DFT results

We ran DFT-PBEsol on CuSb in P21/m (at 2 GPa) and found that its average DOS within approximately ±0.2 eV of the Fermi level is 0.397 states/eV per atom and its avg. Fermi velocity vF is 9.821 10⁵ m/s.
We ran rMGGAC on BiSn3InAu3 in Pmmm and found that its average DOS within approximately ±0.2 eV of the Fermi level is 0.404 states/eV per atom.
When AgCl4 in C2/m is calculated with PBEsol+D3 (remark: doubtful), the average DOS within approximately ±0.2 eV of the Fermi level is 0.594 states/eV per atom.
When ReIr3 in P63/mmc is calculated with vdW-DF-cx (remark: doubtful), the average DOS within approximately ±0.2 eV of the Fermi level is 0.801 states/eV per atom.
We ran DFT-r2SCAN on an isolated sheet of ReMo2WS8 (uniaxial strain εxx = +1%, x ∥ shortest lattice vector) and found that its average DOS within approximately ±0.2 eV of the Fermi level is 0.246 states/eV per atom, its strain energy Es is 0.844 meV per atom and its uniaxial stress (tension positive) is 1.087 N/m.
We ran DFT-PBEsol on NiRuMoW in Pmm2 and found that its average DOS within approximately ±0.2 eV of the Fermi level is 0.942 states/eV per atom, its avg. Fermi velocity vF is 3.490 10⁵ m/s, its VRH shear modulus G is 110.0 GPa, its Hill-averaged Young's modulus is 293.4 GPa, its polycrystalline Poisson's ratio ν (Hill average) is 0.334 and its polycrystalline longitudinal sound velocity is 5.759 km s⁻¹.
We ran MS-PBEl on Nb2WMo4 in Fmm2 (at 4 GPa) and found that its average DOS within approximately ±0.2 eV of the Fermi level is 0.530 states/eV per atom.
When Mo5Ti3 in P4/mmm (biaxial ε∥ = +1.2%, (110) plane) is calculated with HSE03, the average DOS within approximately ±0.2 eV of the Fermi level is 0.941 states/eV per atom, the strain energy Es is 1.470 meV per atom and the mean in-plane normal stress in the tension-positive convention is 2.180 GPa.
When TaVSi in I4/mmm is calculated with DFT-PBEsol, the average DOS within approximately ±0.2 eV of the Fermi level is 0.846 states/eV per atom.
We ran r2SCAN+SOC on FeHfBC in P4/nmm (remark: not the ground state) and found that its average DOS within approximately ±0.2 eV of the Fermi level is 0.265 states/eV per atom, its largest on-site spin moment is 1.638 μB and its magnitude of the largest atomic orbital magnetic moment is 0.035 μB.
When MoCsTeO6 in P312 is calculated with DFT-r2SCAN, the average DOS within approximately ±0.2 eV of the Fermi level is 0.199 states/eV per atom.
We ran DFT (LDA) on Al6Cu2CoIr in P3m1 (+6.75% shear, axes [0001] and [1-100]) and found that its average DOS within approximately ±0.2 eV of the Fermi level is 0.261 states/eV per atom.
We ran DFT-r2SCAN on FeNb6Sb2 in P-62m and found that its average DOS within approximately ±0.2 eV of the Fermi level is 0.662 states/eV per atom.
When Fe2SmC2 in I4/mmm (biaxial ε∥ = +1.5%, (100) plane) is calculated with DFT-r2SCAN (remark: doubtful), the average DOS within approximately ±0.2 eV of the Fermi level is 0.955 states/eV per atom, the electron spin polarization in an energy window around EF is 67.19 % and the largest on-site spin moment is 5.328 μB.
When PdNiSi in P4/nmm is calculated with DFT-PBEsol, the average DOS within approximately ±0.2 eV of the Fermi level is 0.432 states/eV per atom.
We ran vdW-DF2 on VTaHf5C3 in P3m1 (at 1.5 GPa) and found that its average DOS within approximately ±0.2 eV of the Fermi level is 0.632 states/eV per atom, its electron spin polarization in an energy window around EF is -6.92 % and its largest on-site spin moment is 0.922 μB.
When RuW in Imma is calculated with vdW-DF-cx, the average DOS within approximately ±0.2 eV of the Fermi level is 1.077 states/eV per atom and the avg. Fermi velocity vF is 3.196 10⁵ m/s.
We ran SCAN on AuBa in Pnma (uniaxially strained by +1.5% along [010]) and found that its average DOS within approximately ±0.2 eV of the Fermi level is 0.632 states/eV per atom.
When Al2PtNi in P4/mmm is calculated with DFT-HSE06, the average DOS within approximately ±0.2 eV of the Fermi level is 0.271 states/eV per atom and the avg. Fermi velocity vF is 9.877 10⁵ m/s.
When Cr3GaN in Cmcm (on the lattice of Ti3GaN) is calculated with HSE12s, the average DOS within approximately ±0.2 eV of the Fermi level is 0.241 states/eV per atom, the electron spin polarization in an energy window around EF is 49.97 % and the largest on-site spin moment is 3.345 μB.
When Ni4Pt4CoFe in P4mm is calculated with DFT-PBEsol, the average DOS within approximately ±0.2 eV of the Fermi level is 1.206 states/eV per atom, the electron spin polarization in an energy window around EF is -51.09 % and the largest on-site spin moment is 2.793 μB.
When Cu2Co2MoNb3 in P4mm is calculated with DFT-r2SCAN, the average DOS within approximately ±0.2 eV of the Fermi level is 0.960 states/eV per atom.
When Co2Pd6Ni in Fmmm (-0.75% biaxial strain in the (001) plane) is calculated with DFT-r2SCAN, the average DOS within approximately ±0.2 eV of the Fermi level is 0.791 states/eV per atom, the electron spin polarization in an energy window around EF is -60.73 %, the largest on-site spin moment is 2.237 μB, the strain energy Es is 0.964 meV per atom and the mean in-plane normal stress in the tension-positive convention is -1.471 GPa.
When GaTi3C in Pm-3m (biaxial ε∥ = +1.5%, (001) plane) is calculated with r2SCAN-L, the average DOS within approximately ±0.2 eV of the Fermi level is 0.655 states/eV per atom, the strain energy Es is 6.409 meV per atom and the mean in-plane normal stress in the tension-positive convention is 5.112 GPa.